First-principles data

interstitial C near the interface of SiO2 on the polar faces of 4H-SiC (model 3), 4.8 Å into the amorphous SiO2 from interface 1, the Si face, (0001), of 4H-SiC against SiO2, bonded to 1 O + 1 Si at charge +2, bonded to 1 O + 2 Si at charge -2 by TASK (remark: one site in one model; a metastable level in HSE06; includes a wider rearrangement of the stack; the defect moves or rebonds away from this site; its depth differs with its charge; the same calculation in HSE06 missed its lab check) => defect level (+2/+1) above EV of 4H-SiC 0.29 eV